Simulation summary

Crystal, Space group, Case, Theory, Remark, "Relaxation energy (charge +3, from the geometry of charge +2) [eV]"
4H-SiC, P63mc, "S on C's site next to interstitial H, on the quasi-cubic site of C, net spin 0 μB at charge +3 and 1 μB at charge +2", HISS, a lower electronic state was found; it has rearranged away from the named sites; one charge is never the lowest (negative U); the pair isn't bound at some charges; such values missed their lab check, 3.04